* Hf$_{5}$NbRh$_{4}$ (space group P4/mmm, no. 123): r2SCAN worst-axis resistivity scaling figure of merit ρ$_{0}$ × λ 42.0 ×10⁻¹⁶ Ω m²
* YMg$_{10}$Ag$_{2}$ (space group Fmmm, no. 69): r2SCAN worst-axis resistivity scaling figure of merit ρ$_{0}$ × λ 15.7 ×10⁻¹⁶ Ω m²
* Ti$_{3}$Ir$_{2}$Zn (space group P4/mmm, no. 123): r2SCAN worst-axis resistivity scaling figure of merit ρ$_{0}$ × λ 19.6 ×10⁻¹⁶ Ω m²
* Pd$_{5}$Au$_{2}$ (space group C2/c, no. 15): r2SCAN worst-axis resistivity scaling figure of merit ρ$_{0}$ × λ 14.0 ×10⁻¹⁶ Ω m², degree of transport spin polarisation 45 %
* Fe$_{2}$NiPt$_{3}$ (space group P4/mmm, no. 123): r2SCAN worst-axis resistivity scaling figure of merit ρ$_{0}$ × λ 13.8 ×10⁻¹⁶ Ω m², degree of transport spin polarisation 44 %
* Cu$_{3}$GaTe$_{4}$ (space group Pmn2$_{1}$, no. 31): r2SCAN+rVV10 worst-axis resistivity scaling figure of merit ρ$_{0}$ × λ 27.6 ×10⁻¹⁶ Ω m²
* PaHSeI (space group R3m, no. 160): r2SCAN+rVV10 worst-axis resistivity scaling figure of merit ρ$_{0}$ × λ 196 ×10⁻¹⁶ Ω m², degree of transport spin polarisation 100 %
* Ba$_{3}$Mn$_{2}$ScO$_{9}$ (space group P6$_{3}$/mmc, no. 194): r2SCAN+U worst-axis resistivity scaling figure of merit ρ$_{0}$ × λ 73.1 ×10⁻¹⁶ Ω m², degree of transport spin polarisation -98 %
* BaRh$_{2}$Zn$_{3}$ (space group Cmcm, no. 63): r2SCAN worst-axis resistivity scaling figure of merit ρ$_{0}$ × λ 51.9 ×10⁻¹⁶ Ω m²
* Ca$_{2}$Ni$_{2}$In (space group Immm, no. 71): r2SCAN worst-axis resistivity scaling figure of merit ρ$_{0}$ × λ 18.9 ×10⁻¹⁶ Ω m²
* Ti$_{8}$Se$_{3}$ (space group C2/m, no. 12): r2SCAN worst-axis resistivity scaling figure of merit ρ$_{0}$ × λ 98.2 ×10⁻¹⁶ Ω m²
* Sc3Ni7P4 (space group C2/m): r2SCAN worst-axis resistivity scaling figure of merit ρ$_{0}$ × λ 43.0 ×10⁻¹⁶ Ω m²
* Ba2Rh3IrSn4 (space group P-4m2): r2SCAN worst-axis resistivity scaling figure of merit ρ$_{0}$ × λ 81.4 ×10⁻¹⁶ Ω m²
* Zr$_{4}$NbNi$_{4}$P$_{4}$ (space group I4/m, no. 87): r2SCAN worst-axis resistivity scaling figure of merit ρ$_{0}$ × λ 20.1 ×10⁻¹⁶ Ω m²
* Y4ZrN5 (space group I4/m): r2SCAN worst-axis resistivity scaling figure of merit ρ$_{0}$ × λ 26.1 ×10⁻¹⁶ Ω m²
* ZrIr$_{5}$Al$_{4}$ (space group P4/mmm, no. 123): r2SCAN worst-axis resistivity scaling figure of merit ρ$_{0}$ × λ 20.6 ×10⁻¹⁶ Ω m²
* TiNb$_{2}$Sn (space group P4$_{2}$/mmc, no. 131): r2SCAN worst-axis resistivity scaling figure of merit ρ$_{0}$ × λ 13.0 ×10⁻¹⁶ Ω m², degree of transport spin polarisation -19 %
* BaTi$_{4}$Se$_{8}$ (space group R-3m, no. 166): r2SCAN+rVV10 worst-axis resistivity scaling figure of merit ρ$_{0}$ × λ 712 ×10⁻¹⁶ Ω m², degree of transport spin polarisation 89 %
* Fe$_{3}$NiRh$_{4}$ (space group Pmmm, no. 47): r2SCAN worst-axis resistivity scaling figure of merit ρ$_{0}$ × λ 14.5 ×10⁻¹⁶ Ω m², degree of transport spin polarisation 67 %
* CaLa$_{2}$Ag$_{9}$ (space group R-3m, no. 166): r2SCAN worst-axis resistivity scaling figure of merit ρ$_{0}$ × λ 30.0 ×10⁻¹⁶ Ω m²
* BaPd$_{12}$Si$_{6}$ (space group R-3m, no. 166): r2SCAN worst-axis resistivity scaling figure of merit ρ$_{0}$ × λ 21.3 ×10⁻¹⁶ Ω m²
* YSc$_{3}$Ni$_{8}$ (space group P3m1, no. 156): r2SCAN worst-axis resistivity scaling figure of merit ρ$_{0}$ × λ 28.0 ×10⁻¹⁶ Ω m²
* La$_{8}$SiBi$_{5}$ (space group I-4, no. 82): r2SCAN+rVV10 worst-axis resistivity scaling figure of merit ρ$_{0}$ × λ 61.3 ×10⁻¹⁶ Ω m², degree of transport spin polarisation 24 %
* CeCo₃B₂ (space group P6/mmm, no. 191): r2SCAN worst-axis resistivity scaling figure of merit ρ$_{0}$ × λ 33.7 ×10⁻¹⁶ Ω m², degree of transport spin polarisation 42 %
* LaZnIn5 (space group P4/mmm): r2SCAN worst-axis resistivity scaling figure of merit ρ$_{0}$ × λ 16.0 ×10⁻¹⁶ Ω m²
* Ni2Pd3Au (space group P4/mmm): r2SCAN worst-axis resistivity scaling figure of merit ρ$_{0}$ × λ 11.5 ×10⁻¹⁶ Ω m², degree of transport spin polarisation 46 %
* Mg2Pt8Sb (space group P4/mmm): r2SCAN worst-axis resistivity scaling figure of merit ρ$_{0}$ × λ 16.5 ×10⁻¹⁶ Ω m²
* Ni$_{9}$InAl$_{2}$ (space group P4/mmm, no. 123): r2SCAN worst-axis resistivity scaling figure of merit ρ$_{0}$ × λ 15.3 ×10⁻¹⁶ Ω m², degree of transport spin polarisation 14 %
* La$_{3}$Co$_{4}$Zn$_{2}$ (space group C2/m, no. 12): r2SCAN worst-axis resistivity scaling figure of merit ρ$_{0}$ × λ 64.0 ×10⁻¹⁶ Ω m²
* Y$_{3}$ScAu$_{2}$ (space group Pmc2$_{1}$, no. 26): r2SCAN worst-axis resistivity scaling figure of merit ρ$_{0}$ × λ 31.7 ×10⁻¹⁶ Ω m²
* LaCuPO (space group P4/nmm, no. 129): r2SCAN worst-axis resistivity scaling figure of merit ρ$_{0}$ × λ 420 ×10⁻¹⁶ Ω m²
* La$_{2}$Zn (space group C2/m, no. 12): r2SCAN worst-axis resistivity scaling figure of merit ρ$_{0}$ × λ 21.6 ×10⁻¹⁶ Ω m²